Crystal & Space group & Functional & Energy span from the hole-doping limit to the electron-doping limit [eV] \\
\hline
CsBaSiTe$_3$ & C2/m & derived from HSE06, and from the study of doping limits (r2SCAN, against HSE06's band edges) & 0.56 \\
Zn$_5$Te$_4$S & Imm2 & derived from HSE06, and from the study of doping limits (r2SCAN+rVV10, against HSE06's band edges) & 2.33 \\
Na$_3$Y$_4$AgSe$_6$S$_2$ & P2/m & derived from HSE06, and from the study of doping limits (r2SCAN, against HSE06's band edges) & 0.67 \\